Computed values

compound & system & theory & remark & electron kinetic energy at the ionisation cross-section peak (E$_{peak}$) [eV] \\
\hline
gaseous BMe(NH2) & name: amido(methyl)boron & binary-encounter-Bethe (BEB) theory on G0W0 levels//ωB97X-D3(BJ) & not checked against measurements & 70 \\
gaseous InMe(NMe3) & name: methyl(trimethylamine)indium & binary-encounter-Bethe (BEB) theory on G0W0 levels//ωB97X-D3(BJ) & not checked against measurements & 70 \\
gaseous SnEt4 & name: tetraethyltin & binary-encounter-Bethe (BEB) theory on G0W0 levels//ωB97X-D3(BJ) & not checked against measurements & 68 \\
gaseous Si(nBu)F3 & name: butyltrifluorosilane & binary-encounter-Bethe (BEB) theory on G0W0 levels//ωB97X-D3(BJ) & not checked against measurements & 88 \\
gaseous AsH2(OtBu) & name: (tert-butoxy)arsine & binary-encounter-Bethe (BEB) theory on G0W0 levels//ωB97X-D3(BJ) & not checked against measurements & 72 \\
gaseous CHI & name: iodomethylene & binary-encounter-Bethe (BEB) theory on G0W0 levels//ωB97X-D3(BJ) & not checked against measurements; a ground state's spin is unsure & 59 \\
gaseous Ga(CH2tBu)Cl2 & name: dichloro(neopentyl)gallium & binary-encounter-Bethe (BEB) theory on G0W0 levels//ωB97X-D3(BJ) & not checked against measurements & 72 \\
gaseous AlMe(NCO) & name: (isocyanato)(methyl)aluminium & binary-encounter-Bethe (BEB) theory on G0W0 levels//ωB97X-D3(BJ) & not checked against measurements & 74 \\
gaseous TeH(hmds) & name: (bis(trimethylsilyl)amido)hydridotellurium & binary-encounter-Bethe (BEB) theory on G0W0 levels//ωB97X-D3(BJ) & not checked against measurements & 66 \\
gaseous Zn(NCO) & name: (isocyanato)zinc & binary-encounter-Bethe (BEB) theory on G0W0 levels//ωB97X-D3(BJ) & not checked against measurements & 93 \\
gaseous BCl2(OH) & name: dichloro(hydroxy)borane & binary-encounter-Bethe (BEB) theory on G0W0 levels//ωB97X-D3(BJ) & not checked against measurements & 76 \\
gaseous BCl3(AsH3) & name: (arsine)trichloroboron & binary-encounter-Bethe (BEB) theory on G0W0 levels//ωB97X-D3(BJ) & not checked against measurements & 65 \\
gaseous GaEt & name: ethylgallium & binary-encounter-Bethe (BEB) theory on G0W0 levels//ωB97X-D3(BJ) & not checked against measurements & 68 \\
gaseous BCl2I & name: dichloroiodoborane & binary-encounter-Bethe (BEB) theory on G0W0 levels//ωB97X-D3(BJ) & not checked against measurements & 63 \\
gaseous SbS2 & name: antimony disulfide & binary-encounter-Bethe (BEB) theory on G0W0 levels//ωB97X-D3(BJ) & not checked against measurements & 54 \\